Computed values

r2SCAN+rVV10 gives the reaction C4H7O2* + H2O → nPrCOOH + OH* at a full inhibitor layer of butanoic acid (bound by nPrCOOH → C4H7O2* + ½ H2; 6.1 per nm²) on bare Cu(111) (1.48 nm² cell) (remark: this method missed its lab check on layers' densities and losses; a higher saddle may lie on the way; a lower path may exist; includes a rearrangement of the surface) an activation barrier from the adsorbed state of 1.29 eV.
r2SCAN+rVV10 gives the reaction Hf(NMe2)4 → HfC8H24N4(H)* (in which the surface's O-H bond parts, with what it took from the surface in brackets; Hf(NMe2)4 = tetrakis(dimethylamido)hafnium) on aminated monoclinic HfO2(001), with 3.8 bridging NH2 and 3.8 bridging OH per nm² (1.06 nm² cell) (remark: this method missed its lab check on barriers; crowded by its periodic images; the slab has a lower form) an activation barrier from the adsorbed state of 0.28 eV and an ETS − E(separated reactants) of -1.27 eV.
ωB97M-V//r2SCAN+rVV10 predicts that the reaction RuO4 → RuO4 (which only trades O with the surface, and is left with no bond to it) on Cl-terminated α-cristobalite SiO2(101) (4.9 Cl/nm²) (1.63 nm² of surface per supercell) (remark: r2SCAN+rVV10 missed its lab check on barriers; its electronic state is in doubt) has an activation barrier from the adsorbed state of 2.84 eV and an ETS − E(separated reactants) of 2.45 eV.
rev-vdW-DF2//r2SCAN+rVV10 predicts that the reaction N-H* + HfCp(NMe2)3 → N-Hf(C5H5)(NMe2)2* + HNMe2 (HfCp(NMe2)3 = (cyclopentadienyl)tris(dimethylamido)hafnium) on β-Si3N4(0001) covered with Cl (6.0 nm⁻²) and NH (6.0 nm⁻²) (1.50 nm² of surface per supercell) (remark: r2SCAN+rVV10 missed its lab check on barriers; a higher saddle may lie on the way; an unconfirmed saddle) has an activation barrier from the adsorbed state of 3.34 eV and an ETS − E(separated reactants) of 2.81 eV.
optB88-vdW//r2SCAN+rVV10 gives the reaction Ru(tmm)(CO)3 → Ru(tmm)(CO)2* + CO (Ru(tmm)(CO)3 = tricarbonyl(trimethylenemethane)ruthenium) on OH/H-terminated Si(100)-(2×1) (one of each per dimer, all OH on the same side of the dimer row) (1.18 nm² of surface per supercell) (remark: r2SCAN+rVV10 missed its lab check on barriers) an activation barrier from the adsorbed state of 1.62 eV and an ETS − E(separated reactants) of 0.94 eV.
r2SCAN+rVV10 predicts that the reaction HfCl4 → HfCl3* + Cl* at a full inhibitor layer of pyridine (bound by pyridine → C5H4N* + H*; 3.8 per nm²), less one molecule per cell, on clean C54-TiSi2(001) (1.57 nm² of surface per supercell) (remark: not checked against measurements; a higher saddle may lie on the way; the slab has a lower form) has an activation barrier from the adsorbed state of 1.67 eV.
optB88-vdW//r2SCAN+rVV10 predicts that the reaction Ru(EtCp)2 → C14H17Ru* + H* (by C-H scission; Ru(EtCp)2 = bis(ethylcyclopentadienyl)ruthenium) on bare NiSi(010), in the setting Pnma, whose b is the shortest axis (1.13 nm² cell) (remark: r2SCAN+rVV10 missed its lab check on barriers; a higher saddle may lie on the way; crowded by its periodic images; the adsorbed molecule has a nearly broken bond; the slab has a lower form) has an activation barrier from the adsorbed state of 1.01 eV.
r2SCAN+rVV10 gives the reaction C4H7O* + H2O → C4H8O + OH* at a full inhibitor layer of butanoic acid (bound by nPrCOOH → C4H7O* + O* + ½ H2; 4.0 per nm²) on clean (110) surface of tungsten (1.48 nm² of surface per supercell) (remark: this method missed its lab check on layers' densities and losses) an activation barrier from the adsorbed state of 0.47 eV, an ETS − E(separated reactants) of -0.07 eV, an energy change of reaction from isolated reactants to adsorbed products of -1.25 eV, an E(separated products) − E(separated reactants) of 0.81 eV and an E_des of the gaseous product of 2.07 eV.
rev-vdW-DF2//r2SCAN+rVV10 gives the reaction MoH(C5H5)2* + H2 → MoH2(C5H5)* + CpH on amorphous TiO2 surface with an OH density of 4.1 nm⁻² and chemisorbed O-MoH(C5H5)2* formed when MoCp2H2 reacts at O-H* and releases H2 (1.46 nm² of surface per supercell) (remark: not checked against measurements; a lower path may exist; one patch of a glass that a learned potential made; the adsorbed and transition states count from slightly different forms of the surface; the reference surface relaxed to a lower form; the surface rearranged as it relaxed) an activation barrier from the adsorbed state of 1.64 eV.
r2SCAN+rVV10 gives the reaction MoCl5 → MoCl4* + Cl* at a full inhibitor layer of phenylphosphonic acid (bound by PhPO3H2 → PC6H6O3* + ½ H2; 2.0 per nm²) on clean (110) surface of molybdenum (1.54 nm² of surface per supercell) (remark: not checked against measurements; from a constrained structure, not a true saddle; the adsorbed precursor is ionized, so this holds only at about one per cell; the inhibitors move aside, over an unknown barrier) an activation barrier from the adsorbed state of 1.27 eV.
r2SCAN+rVV10 predicts that the reaction Ni(dmap)2 → Ni(dmap)* + dmap* (Ni(dmap)2 = bis(1-dimethylamino-2-propoxo)nickel) on bare Ru(0001) (1.57 nm² cell) (remark: this method missed its lab check on barriers; the adsorbed molecule has a nearly broken bond; the saddle may be that of another motion) has an activation barrier from the adsorbed state of 0.29 eV.
ωB97M-V//r2SCAN+rVV10 gives the reaction MoOF3* + H2 → MoHF3(OH)* on hydroxylated monoclinic ZrO2(-111), with 4.5 bridging OH per nm², carrying the product of O-H* + MoOF4 → O-MoOF3* + HF (1.33 nm² of surface per supercell) (remark: not checked against measurements; includes a rearrangement of the surface) an activation barrier from the adsorbed state of 1.48 eV.
r2SCAN+rVV10 predicts that the reaction SiH3Cl → SiH3* + Cl* (opening one of the surface's Si-Ge bonds) on Si0.5Ge0.5(100)-(2×1), with one Cl on each dimer atom (1.22 nm² cell) (remark: this method missed its lab check on barriers; a lower path may exist; one random arrangement of the alloy) has an activation barrier from the adsorbed state of 2.38 eV and an ETS − E(separated reactants) of 2.18 eV.
optB88-vdW//r2SCAN+rVV10 predicts that the reaction O-H* + Hf(MeCp)2Me2 → O-Hf(MeCp)Me2* + MeCpH (Hf(MeCp)2Me2 = dimethylbis(methylcyclopentadienyl)hafnium) on TiN(111), with a full layer of O in the places of the next N, and H on one O in three (1.62 nm² cell) (remark: r2SCAN+rVV10 missed its lab check on barriers; a higher saddle may lie on the way; an unconfirmed saddle) has an activation barrier from the adsorbed state of 1.42 eV and an ETS − E(separated reactants) of 0.26 eV.
r2SCAN+rVV10 gives the reaction O-H* + Ru(dmbd)(CO)3 → O-Ru(CO)3(dmbd·H)* (Ru(dmbd)(CO)3 = tricarbonyl(2,3-dimethylbutadiene)ruthenium) on amorphous Si2N2O with 1.7 NH2, 3.4 OH and 3.4 NH per nm² (1.18 nm² cell) (remark: this method missed its lab check on barriers; its edge-sharing tetrahedra may be unusually reactive; one patch of a glass that a learned potential made; the slab has a lower form) an activation barrier from the adsorbed state of 2.21 eV and an ETS − E(separated reactants) of 1.37 eV.
rev-vdW-DF2//r2SCAN+rVV10 gives the reaction [C4H9S]* + MoCl5 → Cl* + [C4H9S]MoCl4 at a full inhibitor layer of butanethiol (bound by BuSH → C4H9S* + ½ H2; 7.0 per nm²), less one molecule per cell, on clean (111) surface of rhodium (0.99 nm² of surface per supercell) (remark: not checked against measurements; a higher saddle may lie on the way; a lower path may exist; from a constrained structure, not a true saddle; its electronic state is in doubt; r2SCAN+rVV10's magnetism here may be an artefact; the adsorbed precursor is ionized, so this holds only at about one per cell; the reference layer relaxed to a lower form; the true top may be higher) an activation barrier from the adsorbed state of 3.85 eV.